Calculated properties

At the v2-sregTM level, the (10-10) surface of Ca2Pd6Sb3 [P-62m] (6.6 Å film) shows a work function φ of 3.90 eV.
At the PBEsol level, the (110) surface of SrCa5Mg4 [P4/mmm] (8.4 Å film) shows a work function φ of 3.01 eV.